Calculated properties

NS2 [P4_2nm], under 2 GPa by r2SCANh → computed minimum direct energy gap 2.129 eV
SrPdFeSb2 [F222] by PBEsol+DMFT → computed energy band gap 0.00 eV